La3SbS6 (space group Cmc21, orthorhombic) was studied in an optimally tuned hybrid with spin-orbit coupling, where its calculated band gap equals 2.21 eV.